Calculated properties

[PBEsol+DMFT] CrRh4 in I4/m, #87, -1% uniaxial strain along [100]: maximum long-time d-shell magnetic moment in the paramagnetic phase = 1.815 μB, maximum short-time (τ = 0) d-shell moment = 2.741 μB, mass enhancement m*/m = 2.105